First-principles data

Within HISS, defect complex of an oxygen vacancy and an added nitrogen atom near the a-HfO2/a-In3GaZn2O8 heterointerface (0.1 Å into the amorphous HfO2 from interface 1) (remark: one site in one model; includes a wider rearrangement of the stack; the same calculation in HSE06 missed its lab check) is found to have a transition level above valence band of amorphous In3GaZn2O8 (+4/+1) of 2.08 eV.
near-interface oxygen vacancy in a-Al2O3/a-In3GaZn2O8 (5.2 Å into the amorphous In3GaZn2O8 from interface 2, at a site bonded to 2 In + 2 Zn) was studied in HISS (remark: one site in one model; the glass itself may hold the carrier; a lower structure may be missing; the same calculation in HSE06 missed its lab check), where its transition level above valence band of amorphous In3GaZn2O8 (+2/0) equals 3.02 eV.